Calculated properties

At the DFT-r2SCAN level, N_O-H complex near the a-SiO2/a-InGaZnO4 interface (3.0 angstroms inside the InGaZnO4 (amorphous) from interface 1) (remark: one site in one model; the passivant doesn't stay bonded at the defect; not checked against measurements) shows a binding energy of H relative to a free H atom (positive if bound), charge state 0 before and after binding of 4.20 eV and an energy gain on capture of a free H atom (positive if bound), Fermi level at the a-InGaZnO4 conduction band minimum of 3.72 eV.